DFT results

* Ru in P63/mmc, Re on Ru's site at the coherent twin boundary on (10-11): r²SCAN Bader charge of Re (on the tighter site in the fault plane) 0.37 e, distance from Re to its nearest atom (on the tighter site in the fault plane) 2.519 Å, Bader charge of Re (far from the fault) 0.35 e, distance from Re to its nearest atom (far from the fault) 2.643 Å, relaxation volume (far from the fault) 1.2 Å³
* one Re atom on free-standing monolayer h-BN with a six-atom hole (one ring), where it lands: r²SCAN+rVV10 Bader charge of Re 0.87 e, Hirshfeld moment of Re 3.46 μB, net spin moment 3 μB, shortest Re-N distance 2.09 Å, shortest Re-B distance 2.22 Å
* one Re atom on a substrate-free 1H-WS2 single layer with an isolated S vacancy in the upper atomic plane of S, adsorption minimum, atom coming from beneath the sheet: r²SCAN+rVV10 Bader charge of Re 0.48 e, Hirshfeld moment of Re 0.43 μB, net spin moment 1 μB, shortest Re-S distance 2.25 Å, shortest Re-W distance 2.29 Å